Within HISS, Pd replacing Hf in baddeleyite-type hafnium(IV) oxide (total magnetic moment 0 μB for q = -2 and 1 μB for q = -3) (remark: such values missed their lab check) is found to have a vertical optical emission energy, conduction band to defect, charge -2 before capture of 0.12 eV and a vertical absorption energy for exciting an electron from the defect at charge -3 to the conduction band of 3.09 eV.
Within PW6B95-D3(BJ)//ωB97X-D3(BJ) (ωB97X-V for some structures), the WOClF3···AlCl2F product complex formed by gas-phase ligand exchange between WOF4 and AlCl3 (multiplicity = 1) (remark: not checked against measurements) is found to have an enthalpy at 298 K with respect to the infinitely separated reactants of -130.1 kJ/mol.
An O atom (bonded to 2 In and 2 Zn; 2.92 Å from the defect) at an O vacancy (charge 0; the missing O was bonded to 2 In and 2 Zn; nearest metals Zn at 1.6 Å, In at 1.7 Å, In at 2.4 Å, Zn at 2.4 Å and Zn at 3.7 Å) in amorphous indium gallium zinc oxide with an atomic ratio of In:Ga:Zn = 2:1:3 was studied in HSE06 on r²SCAN geometries (remark: such values missed their lab check; a learned potential made the glass), where its ¹⁷O QCC (C_Q) equals -3.47 MHz.
The reaction OH* + BuSH → SBu* + H2O (BuSH = butanethiol) on SiOCH, modeled as methylated amorphous SiO2 with 2.8 Si-CH3 and 1.4 OH per nm² (surface cell area 1.45 nm², p = 10 Pa) was studied in transition-state theory on HSE06-D3(BJ)//r²SCAN+rVV10 (remark: r2SCAN+rVV10 missed its lab check on sticking probabilities; one patch of a glass that a learned potential made; the slab may have a lower form; with estimated vibrations), where its Arrhenius activation energy referenced to the adsorbed state at 250 °C equals 1.72 eV, its base-10 logarithm of the unimolecular rate constant from the adsorbed state in s⁻¹ at 250 °C equals -5.1, its lg(k_rev/s⁻¹), T = 250 °C equals 3.4 and its log10 of the reaction probability at 250 °C equals -14.7.
Li on In's site in bixbyite In2O3 (Ia-3) (charge -1, spin 1/2, on the In site with 6 O at a mean 2.19 Å, about C1 symmetry, nucleus: In with 6 O at 2.11 to 2.20 Å, 2.17 Å from the atom with the most spin) was studied in DFT-HSE06 (remark: this charge is never the stable one; the isotropic part lacks core polarization), where its Fermi contact hyperfine parameter a of ¹¹⁵In equals -110 MHz and its axial component of the ¹¹⁵In hyperfine tensor, (A∥ − a_iso)/2 equals -3.22 MHz.
the product-complex minimum on the gas-phase potential energy surface for the protolysis Ir(CH2CHCH2)(CO)3 + HCOOH → Ir(HCOO)(CO)3 + CH3CHCH2 (multiplicity = 1) was studied in ωB97X-D3(BJ), where its ΔS(298 K, 1 bar) relative to separated reactants equals -170.5 J/(mol K) and its Σq_Hirshfeld (atoms of reactant 1) equals 0.28 e.
Within PBE0-D3(BJ), the gas-phase reaction Ge(nPr)Cl3 → GeHCl3 + propene (remark: not checked against measurements) is found to have a single-step barrier height in enthalpy at 298 K of 320.2 kJ/mol and a single-step entropy of the transition state relative to the reactants at 298 K and 1 bar of -7 J/(mol K).
the aqueous oxidation of the Si-Si bond of Si(SiH3)(PH2)(OH)-SiH3 (a cluster model of silicon with phosphorus) by H2O2 (1 M etchant, +3 explicit H2O, multi-step oxidation) was studied in ωB97M-V/SMD//B3LYP-D4 (remark: this method missed its lab check), where its overall free-energy barrier ΔG‡ (25 °C, largest climb from the reactants or any earlier minimum) equals 110.3 kJ/mol, its log10 of the reaction rate per bond in 1/s from the Eyring equation at 25 °C with 1 M etchant equals -6.5 and its common logarithm of the per-bond second-order rate constant k2 in L mol⁻¹ s⁻¹ (Eyring theory, 25 °C, infinite dilution) equals -6.5.